Simulation summary

Task: estimate the r²SCAN+rVV10 result for Se$_{0.46}$S$_{0.29}$Ge$_{0.25}$ glass (remark: a learned potential made the glass).
Answer: ε$_∞$ 5.46 and static relative permittivity 7.15